Formula, Symmetry, Theory, Remark, Highest-frequency Γ mode without LO–TO splitting [cm⁻¹]
LiAgGa2Te4, I-4, HSE06, without LO-TO splitting, 310